## oxygen interstitial (O_i) in amorphous InGaZnO₄, at a site where it rests at charge 0 as a peroxide ion, with O bonded to Ga at 1.85 Å, In at 2.28 Å, In at 2.29 Å, and O bonded to Zn at 1.96 Å, In at 2.22 Å
HSE06 (relaxed in HSE06) results
remark: a learned potential made the glass; not checked against measurements, and a related check on crystals missed; one site in one model
effective U parameter (correlation energy): -0.79 eV

## Hf(OEt)4 adsorbed on α-cristobalite SiO2(101) with 2.4 OSiMe3 and 2.4 OH per nm², coverage 0.61 per nm², intact
ωB97M-V//r2SCAN+rVV10 results
remark: not checked against measurements; one of several forms of this termination; counts from the monomer, though the vapour can be largely dimers
energy of adsorption, negative when adsorption is favorable: -1.18 eV

## Al at an Ta site in a-Ta₄N, averaged over the different sites
r²SCAN results
remark: not checked against measurements; a learned potential made the glass; sites were chosen for an easy hop of the host's atom
ΔE‡ for the hop into a neighboring Ta vacancy: 0.45 eV

## amorphous phase of In-Ga-Zn-O with 1:2:1 cation stoichiometry, O atom (bonded to 1 In and 2 Ga; 3.56 Å from the defect) at an O vacancy (charge 0; the missing O was bonded to 1 In and 2 Ga; nearest metals In at 1.6 Å, Ga at 1.7 Å, Ga at 2.9 Å, In at 3.1 Å and Zn at 3.4 Å)
r²SCAN results
remark: not checked against measurements; a learned potential made the glass; includes a lasting rearrangement of the glass; with the core hole its sign may differ
O 1s binding energy shift in the initial-state approximation, relative to the O mean in the pristine film: 0.13 eV
defect-induced initial-state shift in the O 1s binding energy of the same atom: -0.09 eV

## atomic O adsorbed on hydroxylated monoclinic HfO2(-111), with 2.3 terminal OH, 2.3 bridging OH and 2.3 H2O per nm², coverage of 0.76 nm⁻²
RPBE-D3//r2SCAN+rVV10 results
remark: not checked against measurements
energy of adsorption, negative when adsorption is favorable: -2.22 eV
adsorption energy E_ads, with ½ E(O₂) as the adsorbate reference: 0.68 eV

## uncovered (111) face of CoSi₂ with a terminal silicon–cobalt–silicon trilayer, C atom (bonded to O and Mo, and to Co of the surface) of intact adsorbed Mo(CO)6, surface coverage 0.91 nm⁻²
r2SCAN ΔSCF on r2SCAN+rVV10 geometries results
remark: not checked against measurements; at best metastable, as a reacted form is lower
chemical shift ΔEb of the C 1s photoelectron line after adding the work function of the surface without adsorbates, taking C attached to O and Mo in gas-phase Mo hexacarbonyl as zero: -3.01 eV
initial-state part of the C 1s shift (relative to C bonded to O and Mo in gaseous hexacarbonylmolybdenum, after adding the adsorbate-free surface's work function): 0.72 eV
final-state (screening) part of the C 1s shift (relative to C bonded to O and Mo in gaseous hexacarbonylmolybdenum, after adding the adsorbate-free surface's work function): -3.73 eV

## amorphous In-Ga-Zn oxide (In:Ga:Zn = 3:1:1), Zn atom (bonded to 4 O; 2.89 Å from the defect) at an O vacancy (charge +2; the missing O was bonded to 2 In and 1 Zn; nearest metals In at 2.6 Å, In at 2.6 Å, Zn at 2.9 Å, Ga at 3.1 Å and In at 3.5 Å)
r²SCAN results
remark: such values missed their lab check; a learned potential made the glass; includes a lasting rearrangement of the glass
⁶⁷Zn quadrupolar coupling constant C_Q: -19.6 MHz
η (EFG): 0.64

## Si (silicon) (Fd-3m), ordered alloy with Pb substituting for 1 of 16 Si atoms, cell formula Si₁₅Pb, SG F-43m, charge 0, shear plane (111), shear direction [11-2], other σij = 0
r²SCAN results
strain normal to the shear plane at 21% shear strain: 0.1 %
strain normal to the shear plane at 24.5% shear strain: 0.0 %
strain normal to the shear plane at 28% shear strain: -0.3 %
strain normal to the shear plane at 31.5% shear strain: -0.6 %
strain normal to the shear plane at 35% shear strain: -0.9 %
strain normal to the shear plane at 38.5% shear strain: -1.2 %

## hcp Ru(10-10) with one adsorbed C atom per cell, cut with its top layer 0.78 Å above the next, 92 Å² surface cell
r²SCAN results
mean length of the Ru–C bonds joining the added atoms to the substrate: 2.04 Å

## Sr-substituted rutile TiO₂ (8-f.u. supercell, 1 Sr_Ti, 1 oxygen vacancy), lowest in energy of the arrangements tried, relaxed to σij = 0, Cm space group
r2SCAN+rVV10 results
remark: not checked against measurements
effective coordination number of Sr: 5.8
maximum displacement d_max of Sr from its ideal site: 0.45 Å
maximum displacement d_max of O from its ideal site: 0.59 Å

## gas-phase DEA reaction GeFBr + e⁻ → GeBr + F⁻
ωB97M-V//ωB97X-D3(BJ) results
remark: not checked against measurements
reaction threshold energy from thermochemistry at 0 K: 2.04 eV

## gas-phase formation of GaH(C₂H₅)₂ and BH₂CH₂CH₃ from Ga(C₂H₅)₃ and BH₃ via ligand exchange
PBE0-D3(BJ)//ωB97X-D3(BJ) results
remark: not checked against measurements
ΔrH(298 K): -33.4 kJ/mol